DFT results

Crystal; Space group; Theory; Energy of mixing from Sr2CdBi2 and Sr2ZnBi2 in the Cmc21 structure [meV/atom]
Sr-Zn-Cd-Bi compound Sr4ZnCdBi4; Cm, no. 8; vdW-DF-cx; 2.147